crystal; space group; system; theory; εzz (z normal to the (0001) plane) [%]
ZnAl4As4S; R3m; -2.4% biaxial strain in the (0001) plane; HSE; 1.279
Ni-Sn compound Ni7Sn; P-6m2; -2.4% biaxial strain in the (0001) plane; r²SCAN; 1.817
TiSnPtS6; P3m1; -1.6% biaxial strain in the (0001) plane; r2SCAN+rVV10; 1.489
PdPtGe (palladium platinum germanide); P63mc; -2.4% biaxial strain in the (0001) plane; r²SCAN; 4.132